Simulation summary

A substitutional Rb impurity at the K site (site 2 of 2) in tetragonal K2NaNbO4 in No. 82 (substitution level 1/10) was studied in optB88-vdW (remark: doubtful: it includes the strain energy of another functional's geometry), where its substitution energy equals -0.4 eV. Se_Ge in ZnGeO3 ilmenite (1 of 8 replaced) was studied in DFT (PBEsol), where its substitution energy equals 4.2 eV. Mn_Ru in RuIr3 in P63/mmc (1 of 6 replaced) was studied in r2SCAN meta-GGA, where its substitution energy equals -1.1 eV. Within BEEF-vdW, Sb_Ge (10-fold site) in ScFe6Ge4 in R-3m (1 of 16 replaced) (remark: not the ground state; doubtful: it includes the strain energy of another functional's geometry) is found to have a substitution energy of 0.9 eV. Pb_Sb (3-fold site) in stibnite Sb2S3 (1 of 16 replaced) was studied in SevenNet-0+D3(BJ) (machine-learned potential), where its substitution energy equals -0.4 eV. Se_S (next to 1 Sb) in a sheet of SbS2 (1 of 20 replaced) was studied in DFT-LDA (remark: doubtful: it includes the strain energy of another functional's geometry), where its substitution energy equals 0.8 eV. Ni_Zn (8-fold site) in Ca5Zn3 in Fmmm (1 of 12 replaced) was studied in HSE06 hybrid DFT (remark: doubtful: it includes the strain energy of another functional's geometry), where its substitution energy equals 0.7 eV. Within r2SCAN+rVV10, Zn_In in LiInSi2O6 pyroxene (1 of 4 replaced) is found to have a substitution energy of 2.9 eV. Within PET-OMat-S+D3(BJ) (machine-learned potential), Al_Se (site 2 of 2) in rhombohedral InSe (1 of 14 replaced) is found to have a substitution energy of 3.0 eV. Cl_O in rhombohedral V2O3 (1 of 24 replaced) was studied in DFT (PBEsol) (remark: doubtful), where its substitution energy equals 4.5 eV. Within r2SCAN meta-GGA, Al_Sn (4-fold site) in Pt2AgSn4 in R-3m (1 of 16 replaced) is found to have a substitution energy of -0.8 eV. Si_Ga in CdGa2O4 in P-42m (1 of 8 replaced) was studied in r2SCAN+D3(BJ) (remark: doubtful), where its substitution energy equals -2.1 eV. Sb_Cu in Cu in Fm-3m (1 of 27 replaced) was studied in r2SCAN meta-GGA (remark: doubtful), where its substitution energy equals 0.8 eV. Within HSE06 hybrid DFT, As substituting for Ti in ilmenite-type ZnTiO3 in R-3 (1 in 8) is found to have a substitution energy of 7.6 eV. Within r2SCAN meta-GGA, Si_Ga (site 2 of 2) in InGaP2 in P1 (1 of 8 replaced) is found to have a substitution energy of 1.7 eV. Within HSE06 hybrid DFT, Ag_Bi (6-fold site) in pilsenite (Bi4Te3) (1 of 16 replaced) is found to have a substitution energy of 0.6 eV. Within HSE06 hybrid DFT, Sn_Pb (next to 2 S and 4 Te) in Pb6SSeTe4 in P1 (1 of 18 replaced) (remark: doubtful: it includes the strain energy of another functional's geometry) is found to have a substitution energy of 0.4 eV. Sb substituting for Mo in WMoS2Te2 in R3m (1 in 4) was studied in r2SCAN+rVV10, where its substitution energy equals 4.1 eV. Al_Ga (next to 1 Ga and 3 S) in InGa3Se3S in R3m (1 of 12 replaced) was studied in r2SCAN+D3(BJ)-ATM+SOC (remark: doubtful: it includes the strain energy of another functional's geometry), where its substitution energy equals -0.5 eV. Si_Ti in inverse perovskite Ti3InN (1 of 24 replaced) was studied in r2SCAN+rVV10, where its substitution energy equals 2.6 eV. Al_Co in orthorhombic CoSe2 (1 of 8 replaced) was studied in r2SCAN meta-GGA, where its substitution energy equals -0.6 eV. Within N12, Ni_Pt (8-fold site) in YPt3As in I4mm (1 of 15 replaced) (remark: doubtful: it includes the strain energy of another functional's geometry) is found to have a substitution energy of 0.1 eV. Sn_Ga in YPdGa2 in Cmcm (1 of 16 replaced) was studied in DFT-LDA (remark: doubtful: it includes the strain energy of another functional's geometry), where its substitution energy equals 0.2 eV. Within HSE06 hybrid DFT, Zr substituting for La in LaAu3As2 in P-1 (1 in 4) (remark: doubtful: it includes the strain energy of another functional's geometry) is found to have a substitution energy of 2.8 eV. Pb_Al in Ba3AlO5 in I4/mcm (1 of 8 replaced) was studied in PET-OMAD-S (machine-learned potential), where its substitution energy equals 5.1 eV. Within MACE-MPA-0 (machine-learned potential), Ni_Cu in CuAlTe2 in I-42d (1 of 8 replaced) is found to have a substitution energy of 0.5 eV. Bi_Te in Mg2Cd2S3Te in R3m (1 of 4 replaced) was studied in r2SCAN meta-GGA, where its substitution energy equals 2.6 eV. Hf_Ti in Rb2Cu2TiS4 in P42/mcm (1 of 4 replaced) was studied in DFT-LDA (remark: doubtful: it includes the strain energy of another functional's geometry), where its substitution energy equals 0.1 eV. Si substituting for As (next to 2 Hf, 4 Pd and 1 Ti) in Hf2TiPd4As4 in Pm (1 in 16) was studied in PET-OMAD-S+D3(BJ) (machine-learned potential), where its substitution energy equals 0.2 eV. Al_Ga (site 4 of 5) in In3Ga5P7As in Pmm2 (1 of 10 replaced) was studied in r2SCAN meta-GGA, where its substitution energy equals -0.4 eV. Within DFT (PBEsol), Mo_Ti in TiTa2Sb in P42/mmc (1 of 8 replaced) is found to have a substitution energy of 0.1 eV. Within r2SCAN meta-GGA, C substituting for N (next to 4 Sc and 1 Y) in YSc2N3 in Cmcm (1 in 18) is found to have a substitution energy of 4.4 eV.